Relaxed structures from a DFT study of an In vacancy near the interface of Al2O3 on In-terminated InP(001)

They can include metastable forms and reference structures, such as a clean host or a free molecule. Learned potentials proposed many of the starting structures, and made any amorphous part.

A periodic cell (Al116H4In111O196P96, charge -2, net moment 1 μB), relaxed in HSE06:
523
Lattice="11.8136 11.8136 0 -11.8136 11.8136 0 0.3338 0.4991 31.6408" pbc="T T T"
O -4.266 10.606 0.037
O 7.562 10.609 0.029
In -5.38 5.622 0.082
In -11.41 11.947 0.06
In 0.41 11.931 0.067
In -5.391 17.445 0.062
In -2.822 3.05 0.246
In -0.228 6.21 0.205
In -2.837 14.858 0.229
In -0.242 18.028 0.203
In 2.71 3.257 0.257
In 2.705 15.061 0.254
In -5.835 11.881 0.385
In 5.988 11.88 0.378
In -2.983 9.137 0.676
In 8.835 9.146 0.693
In -8.924 9.144 0.98
In 2.896 9.131 0.973
P 4.481 4.69 1.576
P 4.481 16.493 1.574
P -4.432 13.543 1.708
P 7.385 13.543 1.704
P -1.526 16.441 1.743
P 1.481 1.672 1.824
P -1.515 4.632 1.752
P -4.508 7.428 1.766
P 1.385 7.415 1.849
P 7.299 7.43 1.756
P -1.3 10.7 1.759
P 10.518 10.711 1.762
P 1.48 13.477 1.826
P 1.381 19.232 1.845
P 4.51 10.657 2.035
P -7.305 10.659 2.051
In -0.01 3.163 3.223
In 3.062 6.066 3.229
In -0.028 9.098 3.25
In -2.88 12.058 3.188
In 8.933 12.065 3.189
In -5.94 15.04 3.165
In -0.016 14.972 3.214
In 5.877 15.036 3.164
In 3.062 17.877 3.22
In -0.029 20.917 3.249
In -2.979 6.08 3.27
In -5.856 8.975 3.318
In 5.953 8.977 3.309
In -2.987 17.893 3.26
In -8.892 12.125 3.399
In 2.925 12.117 3.393
P -1.485 1.73 4.739
P -4.454 4.615 4.734
P 1.528 4.615 4.686
P -1.471 7.575 4.71
P -4.348 10.538 4.677
P 7.459 10.543 4.666
P -1.482 13.537 4.737
P 4.498 13.56 4.744
P -4.458 16.435 4.735
P 1.532 16.42 4.674
P -1.482 19.395 4.7
P -7.396 7.576 4.767
P 4.419 7.584 4.767
P -10.336 10.534 4.765
P 1.485 10.527 4.761
P -7.322 13.572 4.753
In 0.051 17.93 6.133
In -0.007 0.232 6.198
In -2.952 3.178 6.221
In 2.977 3.189 6.228
In -5.886 6.11 6.221
In 0.052 6.116 6.162
In 5.925 6.12 6.222
In -8.854 9.08 6.232
In -2.912 9.073 6.199
In 2.965 9.083 6.24
In 8.89 9.083 6.188
In -5.846 12.017 6.16
In 0.002 12.038 6.195
In 5.969 12.013 6.163
In -2.953 14.991 6.212
In 2.985 14.988 6.214
P -1.432 16.478 7.633
P 1.489 1.701 7.672
P -1.443 4.662 7.657
P 4.445 4.663 7.699
P -4.402 7.607 7.669
P 1.492 7.592 7.683
P 7.404 7.626 7.667
P -7.347 10.566 7.651
P -1.449 10.55 7.677
P 4.476 10.566 7.664
P 10.34 10.564 7.674
P -4.405 13.495 7.676
P 1.509 13.5 7.667
P 7.407 13.491 7.681
P 4.457 16.45 7.69
P 1.478 19.399 7.666
In -2.907 6.143 9.147
In -5.886 9.087 9.139
In -8.833 12.037 9.134
In -5.873 14.995 9.145
In 0.035 14.999 9.126
In 2.963 17.922 9.132
In -2.893 17.97 9.109
In -0.003 20.888 9.13
In 0.022 3.188 9.157
In 2.975 6.137 9.173
In 0.02 9.075 9.16
In 5.928 9.091 9.167
In -2.915 12.034 9.153
In 2.992 12.03 9.153
In 8.885 12.041 9.176
In 5.95 14.982 9.162
P -4.377 4.661 10.619
P 1.479 4.685 10.637
P -1.438 7.598 10.646
P 4.466 7.597 10.642
P -4.407 10.562 10.602
P 1.502 10.555 10.618
P 7.41 10.562 10.643
P -7.362 13.525 10.595
P -1.421 13.521 10.598
P 4.467 13.515 10.625
P 10.359 13.534 10.64
P -4.36 16.494 10.565
P 1.491 16.476 10.624
P -1.446 19.418 10.638
P 4.455 19.382 10.575
P 1.463 22.38 10.577
In -2.877 15.04 12.05
In 2.918 20.837 11.984
In -2.878 3.243 12.141
In 2.982 3.198 12.065
In 6.009 6.136 12.088
In 2.931 9.038 12.1
In -2.94 9.087 12.087
In 8.881 9.075 12.117
In 0.038 12.049 12.109
In 11.832 12.037 12.108
In -5.848 12.083 12.072
In 5.961 12.071 12.121
In 2.984 15.001 12.084
In 0.027 17.943 12.138
In 5.945 17.948 12.094
In 0.027 6.142 12.178
P -7.416 10.518 13.342
P 1.456 1.778 13.53
P 4.542 4.622 13.502
P 4.443 10.531 13.487
P -1.502 10.603 13.529
P -4.361 13.614 13.495
P -4.391 7.594 13.561
P 7.462 7.587 13.633
P 10.331 10.566 13.589
P 1.529 13.542 13.563
P 7.438 13.591 13.574
P -1.413 16.442 13.611
P 4.465 16.463 13.563
P 1.498 19.446 13.595
P -1.436 4.693 13.702
P 1.47 7.633 13.672
In -8.805 12.05 14.799
In -5.866 9.218 14.868
In 3.036 6.047 14.962
In 5.931 9.14 14.996
In 3.004 12.005 14.972
In -2.935 12.136 15.02
In 2.994 17.937 15.038
In -0.19 9.082 15.099
In 8.897 12.112 15.058
In -5.864 14.975 15.085
In 0.057 14.959 15.127
In 5.929 15.017 15.092
In -2.879 17.878 15.136
In -0.039 20.881 15.086
In 0.062 3.215 15.197
In -2.902 6.229 15.186
P -6.859 12.884 16.204
P -4.8 10.999 16.305
P 2.119 4.163 16.4
P 1.366 10.665 16.397
P 4.577 19.444 16.391
P 1.409 22.584 16.361
P 4.523 7.554 16.46
P 7.263 10.759 16.457
P 4.645 13.276 16.457
P -1.348 13.435 16.591
P 10.373 13.5 16.642
P -4.356 16.393 16.633
P 1.565 16.483 16.564
P 7.397 16.463 16.638
P -1.54 7.71 16.74
P -1.327 19.281 16.672
In 8.813 9.114 17.514
In -3.28 9.362 17.537
In 2.908 20.903 17.472
In 2.849 9.033 17.575
In 3.047 14.733 17.672
In 6.332 6.45 17.907
In -5.544 6.517 17.977
In -8.286 13.621 18.078
In 8.795 14.847 18.148
In 0.264 0.463 18.167
In 0.344 12.201 18.203
In -2.703 14.96 18.153
In 1.691 5.575 18.341
O 1.42 7.623 18.405
In 0.357 17.907 18.397
O 1.436 19.685 18.376
In 6.068 12.151 18.475
O 7.307 8.104 18.605
O -4.708 8.248 18.62
H -1.717 16.346 18.693
O 1.532 1.995 18.796
O 1.511 13.824 18.808
O 2.912 10.12 19.238
O 7.78 13.227 19.155
O -3.507 13.516 19.233
O -7.339 15.041 19.216
O 4.425 15.142 19.174
H -2.236 4.026 19.318
O -9.261 10.113 19.3
O 8.675 10.205 19.347
O -3.331 10.27 19.471
O 3.371 5.899 19.692
O 3.453 17.848 19.69
O 4.374 12.513 19.783
Al 1.259 20.727 19.768
Al 0.821 8.29 19.889
Al 7.193 9.29 19.93
O 5.761 10.317 19.863
O -7.883 12.536 19.863
O 0.756 16.425 19.918
O -5.775 17.647 19.936
O 0.784 4.589 19.961
O -0.646 9.226 20.038
Al -4.864 9.372 20.013
Al -7.159 16.543 20.006
Al 4.626 16.641 20.011
O 6.109 17.635 19.986
O -0.424 21.148 20.046
O -6.446 10.029 20.149
O -0.293 11.699 20.106
O 11.508 11.793 20.096
Al 1.171 2.875 20.281
Al 10.101 10.646 20.346
Al -7.965 10.824 20.339
Al 4.046 10.838 20.301
Al 1.139 14.737 20.256
Al -1.818 10.671 20.356
O -0.106 18.773 20.664
Al -7.394 14.001 20.836
Al 4.38 14.051 20.757
O -0.031 7.059 20.909
Al -3.757 13.264 20.917
O -0.392 2.481 21.018
O 2.234 8.292 21.03
Al 7.961 13.241 20.965
O -0.382 14.27 21.026
O -5.517 13.952 21.133
O 6.255 13.999 21.148
O 2.237 20.13 21.137
Al 3.112 6.811 21.172
Al 3.117 18.648 21.156
O 2.616 2.93 21.305
O 2.608 14.759 21.255
Al 0.456 5.501 21.424
O -4.649 8.232 21.45
O 7.174 8.211 21.397
O -2.228 12.279 21.404
O 9.519 12.272 21.358
Al 0.48 17.332 21.389
Al -5.61 6.726 21.547
Al 6.22 6.692 21.514
Al -0.881 20.151 21.539
O -7.024 15.814 21.619
O 4.772 15.84 21.602
Al -0.987 8.433 21.682
O 8.53 14.885 21.705
O -2.284 21.379 21.658
O -2.321 9.699 21.802
Al -0.423 12.572 21.777
Al 11.353 12.611 21.796
O -3.246 14.923 21.767
O 3.207 10.649 21.977
O -8.767 10.68 22.019
Al -1.563 3.266 22.131
O 2.14 5.653 22.146
O 4.566 6.925 22.125
O -4.441 11.942 22.134
Al -5.05 15.448 22.132
Al 6.687 15.501 22.132
O 2.136 17.478 22.142
O 7.305 11.971 22.166
Al -1.519 15.067 22.168
O 4.552 18.75 22.183
O -0.918 4.914 22.386
O -7.486 12.955 22.398
O 4.271 12.997 22.364
O -0.845 16.706 22.401
Al 2.144 9.28 22.538
O -4.858 17.244 22.531
Al 3.072 4.083 22.629
O 1.241 12.715 22.555
O -10.61 12.753 22.559
Al 3.074 15.905 22.61
O 6.931 17.266 22.573
Al 2.108 21.081 22.65
O -2.055 7.436 22.729
Al 8.44 8.571 22.725
O 0.327 9.136 22.702
O -1.987 19.195 22.675
O 0.296 20.862 22.725
Al -3.458 8.626 22.789
Al -5.792 12.851 22.784
Al 5.949 12.91 22.803
Al -2.837 11.473 23.023
Al 8.934 11.511 23.028
Al 2.854 12.129 23.003
Al -8.979 12.189 22.975
O 10.826 11.475 23.237
O -0.947 11.517 23.307
O -0.874 2.332 23.47
O -0.819 14.164 23.507
O -5.291 14.474 23.58
O 6.505 14.506 23.583
Al -1.523 17.82 23.642
Al -1.579 6.033 23.655
O 2.855 8.119 23.735
O 1.574 3.758 23.784
O 1.62 15.548 23.792
O 2.855 19.93 23.815
O 4.14 4.799 23.874
O 8.509 9.976 23.912
O 4.149 16.61 23.871
Al 0.989 2.065 23.965
Al 3.779 6.591 23.967
O -3.343 10.001 23.998
Al -0.003 10.283 24.036
Al 1.019 13.857 23.967
Al 3.803 18.409 23.954
Al -0.073 22.04 24.013
O -4.287 7.716 24.141
O 7.566 7.696 24.078
O 1.82 10.379 24.228
O -2.984 12.915 24.181
O 8.796 12.918 24.19
Al -4.459 17.782 24.203
Al -4.529 5.993 24.254
O 1.73 22.144 24.289
O -2.831 16.975 24.45
O -2.875 5.188 24.471
O -9.07 13.118 24.522
O 2.769 13.083 24.541
O -0.113 6.382 24.596
O -5.652 12.232 24.569
O 6.112 12.268 24.578
O -0.085 18.178 24.62
Al -4.484 13.536 24.798
Al 7.296 13.561 24.807
Al 1.148 5.118 24.893
Al 1.178 16.904 24.902
O 5.21 6.836 24.961
O 5.215 18.633 24.994
Al -1.529 13.435 25.106
Al 10.252 13.459 25.117
Al 2.409 9.001 25.209
Al 2.373 20.803 25.275
O 0.216 1.449 25.434
O 2.593 5.959 25.4
Al -3.678 8.959 25.406
Al 8.162 8.952 25.353
O -0.809 9.578 25.439
O 0.248 13.245 25.446
Al -6.783 16.563 25.408
O -5.018 16.63 25.418
Al 4.995 16.57 25.432
O 2.619 17.738 25.435
O -0.844 21.373 25.447
O 6.768 16.622 25.458
O -5.496 9.591 25.726
O 6.341 9.598 25.667
O -2.37 7.59 25.818
O -2.379 19.383 25.803
Al -3.333 4.123 25.931
Al -0.441 7.795 25.896
Al -3.313 15.916 25.919
Al -0.447 19.584 25.906
O -1.644 3.323 25.992
Al -5.807 11.295 26.041
Al 6.006 11.291 26.037
Al -8.183 13.348 26.041
O -1.637 15.113 26.005
Al 5.398 8.178 26.11
Al 3.636 13.335 26.06
O -7.275 14.936 26.129
O 4.529 14.932 26.148
Al -6.436 8.169 26.152
O 3.73 8.83 26.338
O -4.046 14.302 26.272
O 7.773 14.308 26.277
O 1.269 8.34 26.354
O -8.105 8.817 26.391
O 1.241 20.132 26.414
O 1.003 4.33 26.486
O -2.103 12.264 26.531
O 9.707 12.27 26.522
O 1.009 16.125 26.502
O -7.296 11.949 26.712
O 4.52 11.928 26.733
Al -1.528 10.515 26.921
Al 10.28 10.512 26.922
Al 0.704 1.017 27.031
O -3.191 9.695 27.004
O 8.618 9.695 26.967
Al 0.718 12.826 27.048
Al 2.618 5.149 27.137
O 4.508 5.441 27.084
O 4.508 17.249 27.126
O -0.659 6.544 27.208
Al 2.616 16.948 27.167
O -0.679 18.336 27.216
Al -0.439 3.61 27.264
Al -2.416 6.607 27.271
O 6.602 7.537 27.335
O 0.247 11.201 27.267
O -9.477 13.362 27.296
O 2.349 13.351 27.319
Al -0.436 15.408 27.272
Al -2.435 18.41 27.262
O 0.24 23.018 27.262
O -5.214 7.53 27.368
O -4.955 12.086 27.416
O 6.864 12.088 27.402
O -3.129 5.025 27.474
O -3.144 16.83 27.46
Al -3.431 13.052 27.604
Al 8.383 13.05 27.601
Al 2.624 8.178 27.74
Al 2.612 19.972 27.788
Al -7.025 15.563 27.886
Al 4.797 15.557 27.906
O -0.34 2.017 28.077
O 1.997 6.501 28.118
O -0.335 13.818 28.092
O 1.988 18.293 28.155
Al 5.585 6.384 28.325
Al 7.832 8.774 28.343
O 3.048 3.888 28.382
Al -3.973 8.766 28.375
O -0.908 9.367 28.416
O 3.055 15.687 28.413
Al 5.588 18.186 28.358
O -0.921 21.193 28.418
O 4.246 7.736 28.512
Al -6.493 12.336 28.501
Al 5.324 12.322 28.502
Al 0.352 6.141 28.559
O -6.984 14.008 28.616
O 4.842 13.996 28.623
O -5.616 16.469 28.633
Al 0.333 17.94 28.567
O 4.241 19.536 28.554
O -2.851 7.386 28.74
O 6.212 16.457 28.655
O -2.867 19.203 28.723
O -0.146 4.459 28.837
O 2.022 9.596 28.841
Al 0.41 10.412 28.804
O -3.154 14.46 28.763
O 8.688 14.458 28.763
O -0.156 16.258 28.847
Al 0.401 22.236 28.806
Al -8.801 13.841 28.927
Al 3.023 13.833 28.948
Al -3.901 16.029 28.928
Al 7.931 16.028 28.941
O 2.008 21.409 28.867
O -5.359 9.719 29.035
O 6.44 9.728 28.997
O -2.762 12.049 29.068
O 9.055 12.046 29.055
O -8.168 12.029 29.287
O 3.656 12.025 29.308
Al -1.343 13.06 29.415
Al 10.459 13.085 29.405
Al -1.628 8.33 29.726
Al -6.548 8.607 29.691
Al 5.263 8.611 29.663
Al -1.647 20.146 29.717
O -0.184 7.112 29.837
O -0.212 18.917 29.837
O -3.077 9.48 29.884
O 8.716 9.477 29.859
Al -4.043 11.013 29.887
Al 7.778 11.013 29.88
O -0.133 11.745 29.898
O -0.138 23.578 29.892
O -5.742 7.058 30.04
O 6.064 7.062 30.013
Al -8.783 10.585 29.959
Al 3.033 10.574 29.954
O -5.473 12.172 29.979
O 6.353 12.169 29.973
O 1.702 2.192 30.14
Al 0.504 3.49 30.193
O 1.7 13.992 30.154
Al 0.498 15.289 30.2
O -0.969 2.497 30.75
O -3.703 4.768 30.662
O -7.622 9.48 30.722
O 4.193 9.465 30.711
O -3.72 16.584 30.651
O -0.976 14.295 30.754
H -7.578 14.801 30.881
H 4.235 14.778 30.89
O 1.241 4.721 31.231
O 1.234 16.524 31.236
O -9.732 10.896 31.396
O 2.075 10.871 31.388
O -1.348 8.303 31.505
O -1.356 20.134 31.496
